Calculated properties

DFT (PBE) gives VWF6Cl2 in Fm-3m a mass per unit volume of 4.868 g/cm³, a mean nearest-neighbour (NN) spacing of 2.141 Å, a lattice parameter a of 8.304 Å and a mean bond length between the W site and its 6 nearest neighbours of 1.895 Å.
r2SCAN meta-GGA gives the strontium tin titanium oxide SrSnTi2O6 in Amm2 a mass per unit volume of 5.350 g/cm³, a mean nearest-neighbour (NN) spacing of 1.969 Å, a lattice parameter a of 7.763 Å, a unit-cell edge length b of 5.574 Å and a lattice constant c of 5.710 Å.
DFT (PBEsol) gives AlAsS4 in Cmmm a mass per unit volume of 3.356 g/cm³, a mean nearest-neighbour (NN) spacing of 2.376 Å, a lattice parameter a of 7.823 Å, a unit-cell edge length b of 7.962 Å, a lattice constant c of 3.656 Å and a mean bond length between the As site and its 6 nearest neighbours of 2.418 Å.
DFT (PBE) predicts that rutile HfO2 in P4_2/mnm has a mass per unit volume of 9.181 g/cm³, a mean nearest-neighbour (NN) spacing of 2.095 Å, a lattice parameter a of 4.860 Å, a lattice constant c of 3.224 Å and a minimum Hf–neighbor distance d_min of 2.095 Å. Experimentally, HfO2 (phase not stated) has a density of 10.01 g/cm³.
DFT (PBE) predicts that In3NPAs in P3m1 has a mass per unit volume of 5.404 g/cm³, a mean nearest-neighbour (NN) spacing of 2.400 Å, a lattice parameter a of 4.046 Å, a lattice constant c of 10.06 Å and a first-shell ⟨d⟩ at the In site of 2.466 Å.
DFT (PBE) predicts that TaVN2 in Pmm2 has a mass per unit volume of 10.90 g/cm³, a mean nearest-neighbour (NN) spacing of 2.151 Å, a lattice parameter a of 2.794 Å, a unit-cell edge length b of 2.874 Å, a lattice constant c of 4.931 Å and a mean bond length between the V site and its 6 nearest neighbours of 2.147 Å.
DFT (PBEsol) gives the Fe-Co-Pd-Cu compound FeCoPdCu in Pmmm a mass per unit volume of 9.726 g/cm³, a mean nearest-neighbour (NN) spacing of 2.525 Å, a lattice parameter a of 3.503 Å, a unit-cell edge length b of 3.637 Å, a lattice constant c of 3.817 Å and a mean bond length between the Cu site and its 12 nearest neighbours of 2.584 Å.
r2SCAN meta-GGA gives InBAsBi in R3m a mass per unit volume of 6.875 g/cm³, a mean nearest-neighbour (NN) spacing of 2.300 Å, a lattice parameter a of 4.094 Å, a lattice constant c of 20.44 Å and a mean bond length between the Bi site and its 3 nearest neighbours of 2.489 Å.
DFT (PBE) gives rutile NbO2 a mass per unit volume of 5.771 g/cm³, a mean nearest-neighbour (NN) spacing of 2.029 Å, a lattice parameter a of 4.966 Å, a lattice constant c of 2.914 Å and a mean bond length between the Nb site and its 6 nearest neighbours of 2.062 Å. Experiment gives NbO2 (P42/mnm) a density of 5.9 g/cm³ (rutile type) and a = 4.82, c = 2.98 Å (C4 (rutile type)).
DFT (PBE) gives the Pd-Bi-Sn compound Pd2BiSn in P-6m2 a mass per unit volume of 10.21 g/cm³, a mean nearest-neighbour (NN) spacing of 2.807 Å, a lattice parameter a of 4.184 Å, a lattice constant c of 5.801 Å and a mean bond length between the Sn site and its 6 nearest neighbours of 2.796 Å.
DFT (PBE) predicts that ZrHfO4 in P-4m2 has a mass per unit volume of 8.113 g/cm³, a mean nearest-neighbour (NN) spacing of 2.072 Å, a lattice parameter a of 3.605 Å, a lattice constant c of 5.255 Å and a mean bond length between the Hf site and its 4 nearest neighbours of 2.067 Å.
rev-vdW-DF2 predicts that ScAlBN3 in Cmcm has a mass per unit volume of 3.490 g/cm³, a mean nearest-neighbour (NN) spacing of 1.716 Å, a lattice parameter a of 2.993 Å, a unit-cell edge length b of 16.97 Å, a lattice constant c of 4.676 Å and a mean bond length between the Sc site and its 3 nearest neighbours of 2.024 Å.